Computed values

At the DFT (r2SCAN) level, the point defect V(In)× in trigonal La₃Pd₂CuIn₃ in P31m, No. 157 (pure-element reservoirs, 27-atom supercell) shows a formation energy of 1.89 eV.